First-principles data

compound & space group & system & theory & remark & result \\
\hline
ordered SnS$_{1.2}$Se$_{0.8}$ & C2/m & - & rVV10 & doubtful & CBM effective mass 0.33 m_e \\
Pt$_{2}$CuAl & P4/mmm & Al-site Ni (NiAl), 1 in every 8 substituted & DFT (r2SCAN) & - & energy of substitution 2.50 eV \\
YNiCuSi$_{2}$ & I-4m2 & neutral native Cu interstitial ($\mathrm{Cu_{i}}$), 25-atom simulation cell & mBEEF & - & density of states N(E) averaged over approximately E$_{F}$ ± 0.4 eV 0.352 states/eV per atom \\
Nb$_{3}$IrPt$_{2}$(110) slab & P4/mmm & 7.9 Å thick film & vdW-DF-C09 & doubtful: it includes the strain energy of another functional's geometry & surface energy γ 3.21 J/m2 \\
Ca$_{3}$Ag$_{2}$Al$_{7}$ & R-3m & Ag-site Cd (CdAg), 1 in every 8 substituted & hybrid DFT (HSE06) & - & density of states N(E) averaged over approximately E$_{F}$ ± 0.4 eV 0.320 states/eV per atom \\
CdHgZn2Se4 & Pm & - & DFT (r2SCAN) & - & a-axis lattice constant 6.908 angstrom; length of lattice vector b 4.159 angstrom; c-axis length 7.193 angstrom \\
BaInAuGe$_{2}$ & I4mm & Ge-site Ga (GaGe), 1 in every 10 substituted & DFT (r2SCAN) & - & a-axis lattice constant 4.773 angstrom; c-axis length 10.82 angstrom; mean distance between the dopant and its 4 nearest neighbours 2.729 angstrom; lattice volume change on a per-atom basis -0.083 % \\
TiCu$_{6}$Al$_{6}$ & C2/m & - & DFT (r2SCAN) & - & density of states N(E) averaged over approximately E$_{F}$ ± 0.4 eV 0.308 states/eV per atom \\
Sn$_{2}$HgS$_{3}$ & I4/mmm & - & DFT (r2SCAN) & - & cell volume per atom 23.2 Å³/atom \\
Sr$_{2}$Pd$_{4}$Sn$_{3}$As & P-4m2 & Pd-site Ag (AgPd) (site 3 of 3), 1 in every 16 substituted & hybrid DFT (HSE06) & doubtful: it includes the strain energy of another functional's geometry & energy of substitution 1.22 eV \\
Pd$_{3}$Au$_{4}$AgSn$_{8}$ & P-3m1 & Sn-site Zn (ZnSn) (site 4 of 4), 1 in every 24 substituted & DFT-PBEsol & - & density of states N(E) averaged over approximately E$_{F}$ ± 0.4 eV 0.374 states/eV per atom \\
CrNi$_{5}$Zn$_{4}$(110) slab & P4/mmm & 5.5 Å thick film & r²SCAN+rVV10 & - & near-E$_{F}$ spin polarization 29.42 %; max. atomic spin moment m$_{s}$ 3.579 Bohr magnetons \\
Ti$_{3}$Ir$_{2}$NiGa$_{2}$Si & Amm2 & - & optB86b-vdW & doubtful: it includes the strain energy of another functional's geometry & mixing energy relative to Ti$_{3}$Ir$_{2}$NiGa$_{3}$ and Ti$_{3}$Ir$_{2}$NiSi$_{3}$ in the P-62m structure -19.52 meV per atom \\
AgCu5 & P4/mmm & - & r²SCAN+D4 & - & density of states N(E) averaged over approximately E$_{F}$ ± 0.4 eV 0.279 states/eV per atom \\
La$_{4}$GeAsS$_{2}$ & P2/m & neutral La vacancy defect (VLa) (next to 1 As, 2 Ge and 3 S), 32-atom simulation cell & DFT (r2SCAN) & - & mean outward NN displacement Δr around the defect 0.097 angstrom; largest displacement magnitude among host-lattice atoms 0.150 angstrom \\
ordered Sn$_{0.5}$Ge$_{0.5}$Se & Cm & neutral antisite Ge on the Se sublattice (GeSe) (site 1 of 8), 48-atom supercell, referenced to the pure elements & hybrid DFT (HSE06) & doubtful: it includes the strain energy of another functional's geometry & E$_{form}$ 1.55 eV \\
In$_{3}$AsS$_{3}$(010) slab & Cm & 8.1 Å thick film & DFT-PBEsol & - & surface energy γ 0.38 J/m2 \\
Ni$_{2}$ZrGe$_{2}$(100) slab & I4/mmm & 7.6 Å thick film & BEEF-vdW & doubtful: it includes the strain energy of another functional's geometry & surface energy γ 1.83 J/m2 \\
Ca$_{2}$Ag$_{4}$ZnAl$_{3}$ & P-4m2 & Ag-site Au (AuAg) (site 3 of 3), 1 in every 16 substituted & DFT (r2SCAN) & - & density of states N(E) averaged over approximately E$_{F}$ ± 0.4 eV 0.480 states/eV per atom \\
Hf$_{2}$Pt$_{2}$AlSb & I-42d & - & MACE-MPA-0+D3(BJ) (machine-learned potential) & without LO-TO splitting & top zone-centre optical mode 289 cm^-1 \\
ordered Hf$_{0.5}$Zr$_{0.5}$SSe & Pm & 2D sheet, 1L & GLLB-SC & - & harmonic mean of the directional hole effective masses 0.256 m_e \\
Ba2Cu6P3 & P-62m & (10-10) surface, 6.7 Å film & DFT (r2SCAN) & - & surface energy γ 0.64 J/m2 \\
K2NaCrH6 & Fm-3m & (110) surface, 8.5 Å film & MACE-MPA-0+D3(BJ) (machine-learned potential) & - & surface energy γ 0.74 J/m2 \\
Ba$_{6}$Sr$_{2}$Pd(111) slab & Fm-3m & 14.4 Å thick film & DFT-PBEsol & - & surface energy γ 0.30 J/m2 \\
ordered Mg$_{0.2}$Zn$_{0.8}$Rh & P4/mmm & - & BLYP & - & density of states N(E) averaged over approximately E$_{F}$ ± 0.2 eV 0.645 states/eV per atom \\
TiRh$_{3}$ & Pm-3m & Rh-site Cu (CuRh), 1 in every 24 substituted & r²SCAN-L & doubtful: it includes the strain energy of another functional's geometry & energy of substitution 0.47 eV \\
TaPt$_{2}$ & Pnma & - & mBEEF & doubtful: it includes the strain energy of another functional's geometry & formation energy -0.77 eV atom⁻¹ \\
CsNa$_{2}$TaSeS$_{3}$ & Cm & - & MACE-MPA-0 (machine-learned potential) & - & Hill-averaged shear modulus G$_{H}$ 8.62 GPa; Young's modulus (Voigt–Reuss–Hill average) 22.42 GPa; largest normal-mode wavenumber at the simulation cell's Brillouin-zone center 411.3 cm^-1; mixing energy relative to CsNa$_{2}$TaS$_{4}$ and CsNa$_{2}$TaSe$_{4}$ in the I-42m structure -6.331 meV per atom; ν (Hill average) 0.301; v$_{L}$ (polycrystal) 2.941 km/s \\
K$_{2}$Pt & Fm-3m & K-site Cs (CsK), 1 in every 16 substituted & hybrid DFT (HSE06) & - & energy of substitution -0.02 eV \\
Mg3La4Sc & P4/mmm & (110) surface, 13.7 Å film & PET-OMat-S (machine-learned potential) & - & surface energy γ 0.67 J/m2 \\
PdGeS$_{2}$Se & C2/m & - & r²SCAN+rVV10 & - & harmonic mean of the directional hole effective masses 1.359 m_e \\
Cu$_{2}$SiSe$_{3}$(100) slab & Cmc2$_{1}$ & 17.2 Å thick film & hybrid DFT (HSE06) & - & electron affinity (EA) 3.46 eV \\